BiScO₃ (bismuth scandate) (#148) was studied in DFT-r2SCAN, where its V_zz(Bi) equals -16.2 ×10²¹ V/m², its quadrupole asymmetry parameter for bismuth equals 0.00, its magnitude of the Bi quadrupole coupling constant equals 165 MHz, its highest nuclear quadrupole resonance frequency of bismuth equals 27.6 MHz, its V_zz(Sc) equals 0.93 ×10²¹ V/m² and its quadrupole asymmetry parameter for scandium equals 0.00.
ZrNi₄Ge₂ (#136) was studied in DFT-r2SCAN, where its V_zz(Zr) equals 1.87 ×10²¹ V/m², its quadrupole asymmetry parameter for zirconium equals 0.38, its magnitude of the Zr quadrupole coupling constant equals 7.95 MHz, its highest nuclear quadrupole resonance frequency of zirconium equals 2.32 MHz, its V_zz(Ni) equals 0.58 ×10²¹ V/m² and its quadrupole asymmetry parameter for nickel equals 0.23.
RbLuO₂ (#166) was studied in DFT-r2SCAN, where its V_zz(Rb) equals -14.2 ×10²¹ V/m², its quadrupole asymmetry parameter for rubidium equals 0.00, its magnitude of the Rb quadrupole coupling constant equals 45.8 MHz, its highest nuclear quadrupole resonance frequency of rubidium equals 22.9 MHz, its V_zz(Lu) equals 19.1 ×10²¹ V/m² and its quadrupole asymmetry parameter for lutetium equals 0.00.
ZrZn₈ (#139) was studied in DFT-r2SCAN, where its V_zz(Zr) equals -0.90 ×10²¹ V/m², its quadrupole asymmetry parameter for zirconium equals 0.00, its magnitude of the Zr quadrupole coupling constant equals 3.84 MHz and its highest nuclear quadrupole resonance frequency of zirconium equals 1.15 MHz.
Within DFT-r2SCAN, Ba₈HfTi₇O₂₄ (#107) is found to have a V_zz(Hf) of 9.60 ×10²¹ V/m², a quadrupole asymmetry parameter for hafnium of 0.00, a magnitude of the Hf quadrupole coupling constant of 782 MHz and a highest nuclear quadrupole resonance frequency of hafnium of 168 MHz.
Sc₄HfN₄ (#166) was studied in DFT-r2SCAN, where its V_zz(Hf) equals 1.23 ×10²¹ V/m², its quadrupole asymmetry parameter for hafnium equals 0.00, its magnitude of the Hf quadrupole coupling constant equals 100 MHz and its highest nuclear quadrupole resonance frequency of hafnium equals 21.5 MHz.
Within DFT-r2SCAN, Sc4Ag2ZnGa (R-3m) is found to have a V_zz(Ga) of 0.06 ×10²¹ V/m², a quadrupole asymmetry parameter for gallium of 0.00, a magnitude of the Ga quadrupole coupling constant of 0.256 MHz and a highest nuclear quadrupole resonance frequency of gallium of 0.128 MHz.
Within DFT-r2SCAN, Y₃Au₄Si₂ (#12) is found to have a V_zz(Si) of 0.40 ×10²¹ V/m² and a quadrupole asymmetry parameter for silicon of 0.55.